DFT results

Compound; Symmetry; Case; Functional; Calculated band gap [eV]
V₃Cu(010) slab; Cmmm; 7.8 Å thick film; r2SCAN+D3(BJ); 0.00